Simulation summary

| Crystal | Symmetry | Theory | Result |
|---|---|---|---|
| YMg6Ti | P4/mmm | r2SCAN meta-GGA | 4d-projected local density of states at the Fermi level per eV per yttrium atom 0.56; 3d-projected local density of states at the Fermi level per eV per titanium atom 0.50 |
| WIr7 | Fm-3m | r2SCAN meta-GGA | shortest Ir–Ir bond length 2.73 angstrom; closest W–Ir contact distance 2.73 angstrom |
| Mg$_{2}$Pd$_{3}$Cu$_{3}$ | Pmmm | r2SCAN meta-GGA | plasma energy ħω_p 5.47 eV; root-mean-square Fermi velocity 8.81 ×10⁵ m/s; resistivity–mean free path product (ρλ) 15.4 ×10⁻¹⁶ Ω m²; smallest intraband plasma frequency 5.22 eV; maximum plasma frequency 5.76 eV; ρλ product along the best axis 14.2 ×10⁻¹⁶ Ω m² |
| Co2ZnGe | Fm-3m | r2SCAN meta-GGA | ΔE$_{f}$ -0.03 eV/atom |
| MnTl2SnPo4 | I-42m | r2SCAN+rVV10 | closest Mn–Po contact distance 2.86 angstrom; closest Sn–Po contact distance 2.88 angstrom; shortest Tl–Tl bond length 3.58 angstrom |
| ZrPtSi$_{2}$ | Cmcm | r2SCAN meta-GGA | resistivity–mean free path product along the worst axis 42.0 ×10⁻¹⁶ Ω m² |
| TaAl | Cmmm | r2SCAN meta-GGA | elastic constant C$_{11}$ 188 GPa; elastic constant C$_{12}$ 185 GPa; elastic constant C$_{13}$ 132 GPa; elastic constant C$_{22}$ 245 GPa; elastic constant C$_{23}$ 98.7 GPa; elastic constant C$_{33}$ 243 GPa |
| Tl$_{2}$U$_{2}$Se$_{5}$ | Cmce | r2SCAN+rVV10 | effective density of states in the valence band at 300 K 7.1e+19 per cm³; energy offset ΔE to the next same-spin valence band 0.00 eV; separation of the valence-band edges of the two spin channels 0.15 eV |
| SrNbP | P4/nmm | r2SCAN+rVV10 | 4d-projected local density of states at the Fermi level per eV per strontium atom 0.27; 4d-projected local density of states at the Fermi level per eV per niobium atom 0.30; 3p-projected local density of states at the Fermi level per eV per phosphorus atom 0.026 |
| CaPd$_{5}$In$_{2}$ | I4/mmm | r2SCAN meta-GGA | mean Bader basin volume V$_{Bader}$ of Ca 12.0 Å^3; mean Bader basin volume V$_{Bader}$ of Pd 19.4 Å^3; mean Bader basin volume V$_{Bader}$ of In 15.3 Å^3 |
| Ba$_{5}$In$_{2}$As$_{6}$ | Pbam | r2SCAN+rVV10 | energy separation ΔE to the next valence band 0.00 eV |
| C$_{9}$H$_{11}$ClCu$_{2}$O$_{10}$ | Cmcm | r2SCAN+rVV10 | mean Bader basin volume V$_{Bader}$ of Cu 10.3 Å^3; mean Bader basin volume V$_{Bader}$ of H 3.1 Å^3; mean Bader basin volume V$_{Bader}$ of C 9.0 Å^3; mean Bader basin volume V$_{Bader}$ of O 16.4 Å^3; mean Bader basin volume V$_{Bader}$ of Cl 28.4 Å^3 |